Simulation summary

crystal & symmetry & functional & largest single-site spin moment (m_max) [Bohr magnetons] \\
\hline
cubic PbCaFeBiO6 & F-43m & RPBE & 2.615 \\